{"compound": "BiGaLu2O6", "space_group": "P-6m2", "method": "MACE-MPA-0+D3(BJ) (machine-learned potential)", "ΔEf [eV per atom]": -2.70}